We ran HSE06 hybrid DFT on a (100) slab of RaAgPoF (P4/nmm) (film 9.4 angstroms in thickness) and found that its electron affinity is 2.65 eV.
When a (110) slab of TlCu3Se2 (C2/m) (film 11.1 angstroms in thickness) is calculated with HSE06 hybrid DFT, the electron affinity is 2.94 eV.
We ran r2SCAN meta-GGA on a (100) slab of avogadrite (KBF4) (film 4.3 angstroms in thickness) and found that its electron affinity is 0.75 eV.
We ran DFT-LDA on a (110) slab of CsKPdH2 (I4mm) (film 9.0 angstroms in thickness) and found that its electron affinity is 1.81 eV.
We ran SCAN+rVV10 on a sheet of PdSnSe4 (C2/m) (2 layers) and found that its electron affinity is 5.09 eV.
We ran PBEsol+U+D3 on a (11-20) slab of Sr2CuO2Br (R-3m) (film 4.0 angstroms in thickness) and found that its electron affinity is 0.96 eV.
We ran WC on a (11-20) slab of HgMgTe2 (R3m) (film 4.6 angstroms in thickness) and found that its electron affinity is 3.31 eV.
When a (110) slab of Cs2LuAgF6 (Fm-3m) (film 6.4 angstroms in thickness) is calculated with r2SCAN meta-GGA, the electron affinity is 2.91 eV.
We ran TASK on a two-dimensional crystal of TiS3 and found that its electron affinity is 4.72 eV.
When a (10-10) slab of CdZn2S3 (P31m) (film 17.5 angstroms in thickness) is calculated with HSE06 hybrid DFT, the electron affinity is 3.56 eV.
We ran HSE06 hybrid DFT on a (001) slab of Tl2CdGeS4 (I-42m) (film 9.7 angstroms in thickness) and found that its electron affinity is 5.55 eV.
We ran GGA-PBEsol on a (010) slab of Li3AlGa2O6 (Cm) (film 4.6 angstroms in thickness) and found that its electron affinity is 3.80 eV.
When a two-dimensional crystal of Bi2SSe2 (R3m) (2-layer-thick film) is calculated with optB86b-vdW (remark: doubtful), the electron affinity is 5.79 eV.
We ran GGA-PBEsol on a (11-20) slab of SnGe4SSe4 (R3m) (film 3.9 angstroms in thickness) and found that its electron affinity is 3.90 eV.
When a (010) slab of Sr2CaP4 (Fdd2) (film 8.6 angstroms in thickness) is calculated with r2SCAN meta-GGA, the electron affinity is 1.98 eV.
When a (110) slab of LaSO (Cmce) (film 8.0 angstroms in thickness) is calculated with r2SCAN meta-GGA, the electron affinity is 1.61 eV.
When a (100) slab of Cs2GeCl5Br (I4mm) (film 11.0 angstroms in thickness) is calculated with HSE06 hybrid DFT, the electron affinity is 4.21 eV.
When a (11-20) slab of Mg2STe (R3m) (film 10.6 angstroms in thickness) is calculated with WC, the electron affinity is 3.44 eV.
We ran r2SCAN meta-GGA on the (010) surface of Sr2Bi2O2Te3 (C2/m) (8.5 Å film) and found that its electron affinity is 3.23 eV.
When a (100) slab of dittmarite-type KH2NiPO5 (film 11.0 angstroms in thickness) is calculated with r2SCAN meta-GGA, the electron affinity is 3.27 eV.
We ran SG4 on the (100) surface of LiCl2 (P-1) (14.0 Å film) and found that its electron affinity is 4.15 eV.
We ran PBEsol+D3(BJ) on a (010) slab of BaZnO2 (Pna2_1) (film 11.0 angstroms in thickness) and found that its electron affinity is 0.91 eV.
When a two-dimensional crystal of Ga2SeS (Pmn2_1) (2-layer-thick film) is calculated with HSE06+D3, the electron affinity is 3.55 eV.
When a (11-20) slab of RbGeO6I (P312) (film 10.1 angstroms in thickness) is calculated with r2SCAN meta-GGA, the electron affinity is 5.17 eV.